formula & symmetry & case & functional & remark & result \\
\hline
wurtzite GaN & P63mc & Ca on Ga's site next to S on N's site, in its lowest form at each charge & DD-r2SCAN & not checked against measurements & ΔV$_{rel}$ (q = +1, E$_F$ = E$_V$) 22.6 Å³; relaxation volume in charge state +1 with the Fermi level at the conduction band minimum 28.6 Å³; biaxial strain coefficient of the formation energy ((001) plane, tensile strain positive) in charge state +1, Fermi energy at the valence-band maximum -563 meV/%; minimum ∂E$_{form}$/∂ε over orientations, uniaxial tension along [100] with lateral relaxation, charge state +1, Fermi level at E$_v$ -192 meV/%; max. dE_f/dε over orientations (uniaxial stress ∥ [100], tensile ε > 0, q = +1, E$_F$ = E$_{VBM}$) -185 meV/% \\
CHf & Fm$\bar{3}$m, cubic & under uniaxial tension along [111], all other stress components relaxed & RPBE & - & true tensile stress σ at ε = 1% 4.06 GPa; true tensile stress σ at ε = 2.5% 10.1 GPa; true tensile stress σ at ε = 5% 20.0 GPa; true tensile stress σ at ε = 7.5% 29.3 GPa; true tensile stress σ at ε = 10% 38.1 GPa; true tensile stress σ at ε = 12.5% 46.1 GPa \\
AlP & F$\bar{4}$3m, cubic & pure shear stress on the (111) plane in the [11$\bar{2}$] direction & r2SCAN meta-GGA & - & minimum phonon frequency over q-points commensurate with a small supercell at a shear strain of 35% (excluding acoustic modes at Γ, imaginary given as negative) 3.25 THz \\
RhSi & Pnma, orthorhombic & interstitial phosphorus atom (P$_{i}$), minimum-energy configuration, P_Si plus kicked-out Si, P coordination 6 Rh + 2 Si, off-lattice host Si & r2SCAN meta-GGA & - & lowest of the three local vibrational mode energies of P (host atoms fixed) 32 meV; second-lowest of the three local vibrational mode energies of P (host atoms fixed) 40 meV; highest of the three localised-mode energies of phosphorus (frozen host) 45 meV \\
interstitial H near the interface of Si$_3$N$_4$ with GaN of either polarity & - & 2.7 Å from interface 1 into the amorphous Si$_3$N$_4$ layer, Ga-polar GaN(0001) in contact with a-Si$_3$N$_4$, +2 charge state bonded to 1 N, -1 charge state bonded to 1 Si & r2SCAN meta-GGA & one site in one model; one charge is only metastable; the defect moves or rebonds away from this site; the H stays a proton, with its electrons on the stack's own atoms; the same calculation in HSE06 missed its lab check & +1/0 CTL relative to the GaN VBM 2.68 eV \\
reaction of HfCl$_3$F with HF to form HfCl$_2$F$_2$ and HCl in the gas phase & - & - & PW6B95-D3(BJ)//ωB97X-D3(BJ) & the same calculation in ωB97M-V missed its lab check on transition metals' reaction enthalpies & enthalpy of reaction at 298 K -20.9 kJ/mol \\
4H-CSi & P6$_3$mc, hexagonal & vacancy–scandium defect pair (Va$_{Si}$–Sc$_{Si}$), hexagonal and quasi-cubic Si sites, net spin 2 μB at charge -1 and 3 μB at charge -2, metastable configuration at charge -1 & DD-r2SCAN & the same atoms are lower as another defect; may be a broken-symmetry spin state; the spin is unsure; the pair isn't bound at some charges & total mass-weighted distortion ΔQ (-1/-2) 0.62 amu^½ Å; largest atomic displacement between the -1 and -2 charge states 0.08 Å \\
AlAs (001) (clean, c(4x4) beta reconstruction) & - & neutral C atom on As's site, surface cell area 1.28 nm² & HSE06-D3(BJ)//r2SCAN+rVV10 & r2SCAN+rVV10 missed its lab check; a carrier lies partly on the slab's underside; its electronic state is in doubt; may include the trapping of the dopant's carrier & segregation energy E(L1) − E(L8) 0.42 eV; segregation energy from the eighth atomic layer to the second atomic layer (a fourfold site next to two anions) (negative if favourable) -0.24 eV; segregation energy from the eighth atomic layer to the second atomic layer (a threefold site next to one anion) (negative if favourable) -0.07 eV; E$_{seg}$, L8 → L4 (negative if favorable) -0.84 eV; segregation energy from the eighth atomic layer to the sixth atomic layer (negative if favourable) 0.00 eV \\
monoclinic HfO$_2$($\bar{1}$11) ALD starting surface with 2.3 terminal hydroxyls and 2.3 bridging hydroxyls (OH) per nm² & - & reaction O-H* + O-Hf(OtBu)3* → (O)2Hf(OtBu)2* + tBuOH (later ligand exchange; following O-H* + Hf(OtBu)4 → O-Hf(OtBu)3* + tBuOH; the grafted Hf is bonded to two O of the surface), surface cell area 1.31 nm² & HSE06-D3(BJ)//r2SCAN+rVV10 & not checked against measurements; may be largely strain & E$_{rxn}$, adsorbed final state, no desorption 1.26 eV \\
clean (0001) surface of ruthenium & - & C atom (in C5O5W; bonded to O and W; one of 3 alike) of the adsorbed product of the step W(CO)6 → W(CO)5* + CO*, surface coverage 0.99 nm⁻² & r2SCAN+rVV10 & the product may have lower forms & length of the C–O bond 1.14 Å; length of the C–W bond 2.02 Å; height relative to the topmost heavy atom of the surface before adsorption 4.0 Å \\
oxygen vacancy with incorporated hydrogen near the interface between amorphous SiO$_2$ and the amorphous InGaZnO$_4$ beneath it & - & within non-crystalline SiO$_2$, 1.5 Å from interface no. 2 & HISS & one site in one model; shallow levels aren't counted; the passivant doesn't stay bonded at the defect; includes a wider rearrangement of the stack & equilibrium charge state over the entire bandgap of amorphous InGaZnO$_4$ 3 e \\
gaseous PtCCl2O in the saturated vapor over solid Pt2(CO)2Cl4 & - & molecular solid crystallizing in P42/m, primitive cell containing 2 formula units & r2SCAN-D4//rev-vdW-DF2 & the same calculation in rev-vdW-DF2 missed its lab check on differences between like compounds; melting and decomposition are ignored; this method overstates metal-organics' vapor pressures, on average over tenfold & mole fraction at T(P$_{vap}$ = 1 Torr) 5.5e-17 \\